Computed values

- gaseous SnH(OH)3, name: hydridotrihydroxotin: G0W0@ωB97X-D3(BJ)//ωB97X-D3(BJ) (remark: not checked against measurements) vertical ionization energy from occupied level 8 (counted from the HOMO, degenerate levels as one) 30.6 eV